Computed values

compound & symmetry & theory & electronic permittivity by r2SCAN & experimental value \\
\hline
monoclinic ZnMgLi$_{5}$As$_{3}$ & Cm & DFT-r2SCAN & 8.37 & - \\
trigonal ZrGe$_{2}$O$_{6}$ & P$\bar{3}$1m & DFT-r2SCAN & 4.28 & - \\
rutile HfO$_{2}$ & - & DFT-r2SCAN & 4.37 & HfO2 (phase not stated): electronic permittivity 4 (refractive index squared) \\
hexagonal ZnTe & P6$_{4}$22 & DFT-r2SCAN & 10.86 & ZnTe (F-43m): electronic permittivity 7.3 (optical dielectric constant) \\
MgGa2O4 & P4122 & DFT-r2SCAN & 3.57 & - \\
tetragonal SrTe$_{3}$O$_{8}$ & P4$_{2}$/m & DFT-r2SCAN & 4.69 & - \\
orthorhombic V$_{2}$HgO$_{6}$ & Pbca & DFT-r2SCAN & 6.17 & - \\
monoclinic Be$_{4}$HgI$_{10}$ & C2/m & DFT-r2SCAN & 3.49 & - \\
monoclinic Sb$_{4}$SeS$_{6}$ & P2 & DFT-r2SCAN & 9.18 & - \\
rhombohedral RbGeI$_{3}$ & R3m & DFT-r2SCAN & 2.43 & - \\
orthorhombic MgSiN$_{2}$ & Pna2$_{1}$ & DFT-r2SCAN & 4.07 & - \\
zircon-type ScVO4 & I41/amd & DFT-r2SCAN & 4.66 & - \\
MgCN2 & R-3m & DFT-r2SCAN & 3.21 & - \\
chalcopyrite GaLiTe$_{2}$ & - & DFT-r2SCAN & 6.66 & - \\
rhombohedral ordered In$_{0.75}$Ga$_{0.25}$Se$_{0.125}$S$_{0.875}$ & R3m & DFT-r2SCAN & 6.29 & - \\
majindeite (Mo$_{3}$Mg$_{2}$O$_{8}$) & - & DFT-r2SCAN & 5.52 & - \\
orthorhombic NaK$_{2}$SbSeS$_{3}$ & Cmc2$_{1}$ & DFT-r2SCAN & 4.14 & - \\
hexagonal In$_{2}$SrP$_{2}$ & P6$_{3}$/mmc & DFT-r2SCAN & 9.95 & - \\
trigonal W$_{2}$Se$_{7}$ & P3 & DFT-r2SCAN & 11.67 & - \\
monoclinic Al$_{2}$CaO$_{4}$ & P2$_{1}$/m & DFT-r2SCAN & 3.08 & - \\
BaTiO(BO3)F & P1 & DFT-r2SCAN & 3.38 & - \\
tetragonal ordered LiMg$_{0.5}$Hg$_{0.375}$Zn$_{0.125}$P & P$\bar{4}$ & DFT-r2SCAN & 8.76 & - \\
Pb3W2O9 & R-3m & DFT-r2SCAN & 6.56 & - \\
rhombohedral NaSiB$_{3}$ & R$\bar{3}$m & DFT-r2SCAN & 7.18 & - \\
monoclinic Al$_{19}$Ga$_{5}$Fe$_{7}$ & Pm & DFT-r2SCAN & 31.62 & - \\
monoclinic Nb$_{2}$TaAcLa$_{2}$O$_{12}$ & Cc & DFT-r2SCAN & 4.84 & - \\
LiSi2As3 & Cmc21 & DFT-r2SCAN & 9.89 & - \\
tetragonal B$_{2}$AsP & I$\bar{4}$2d & DFT-r2SCAN & 9.13 & - \\
monoclinic Pb$_{4}$CaTe$_{5}$ & C2/m & DFT-r2SCAN & 16.34 & - \\
orthorhombic Ga$_{3}$AsS$_{3}$ & Pmn2$_{1}$ & DFT-r2SCAN & 6.61 & - \\
monoclinic TiBiF$_{7}$ & P2$_{1}$ & DFT-r2SCAN & 2.83 & - \\
tetragonal Be$_{7}$SiN$_{6}$ & P$\bar{4}$m2 & DFT-r2SCAN & 4.30 & - \\